DFT results

crystal, system, functional, remark, "C 1s BE (vs. E_vac of the adsorbate-free surface, one-point calibration to experiment) [eV]"
"fluorinated monoclinic HfO2(001), with 7.6 bridging F per nm²", "C atom (bonded to H, O and 2 C) of intact adsorbed iPrOH, coverage 0.95 per nm²", PBEsol ΔSCF on r2SCAN+rVV10 geometries, "its lab check passed, but had no case like this; one of several forms of this termination; the surface is metastable, as it has a lower form", 292.35
(010) β-Ga2O3 hydroxylated to 5.8 bridging and 5.8 terminal OH/nm², "C atom (in C2H3O2; bonded to 2 O and C) of the adsorbed product of the step OH* + AcOH → OAc* + H2O, areal coverage of 0.73 per square nanometer", HSE06 ΔSCF on r2SCAN+rVV10 geometries, "its lab check passed, but had no case like this; the product may have lower forms; less sure, as electrons probably drifted into a level that the hole pulls down", 294.12